PBEsol on HSE06 geometries gives a magnesium–tungsten defect pair (Mg_Hf–W_Hf) in ordered Hf0.5Zr0.5O2 in Pc, monoclinic (polar orthorhombic phase, Hf and Zr in alternate (001) planes, charge -2, spin 1, about C1 symmetry, nucleus: Zr with 7 O at 2.03 to 2.26 Å, 3.4 Å from the atom with the most spin) (remark: hardly checked against measurements for such a metal; the isotropic part lacks core polarization) a b(⁹¹Zr) (axial hf coupling, A∥ = a + 2b) of 0.33 MHz.
HSE06 predicts that a platinum dopant on a zirconium site (Pt_Zr) in monoclinic zirconium dioxide in P21/c, monoclinic (charge -3, spin 1/2, about C1 symmetry, nucleus: Zr with 7 O at 2.08 to 2.31 Å and 1 Pt at 2.79 Å, 2.79 Å from the atom with the most spin) (remark: hardly checked against measurements for such a metal; this charge is never the stable one; the isotropic part lacks core polarization) has a b(⁹¹Zr) (axial hf coupling, A∥ = a + 2b) of -0.54 MHz.
PBEsol on HSE06 geometries gives an oxygen–silicon divacancy (V_O–V_Si) in zirconium silicate in I41/amd, tetragonal (charge -3, spin 1/2, about Cs symmetry, nucleus: Zr with 7 O at 2.00 to 2.36 Å, 3.71 Å from the atom with the most spin) (remark: hardly checked against measurements for such a metal; the orbital term is left out, and may be large; the isotropic part lacks core polarization) a b(⁹¹Zr) (axial hf coupling, A∥ = a + 2b) of -9.47 MHz.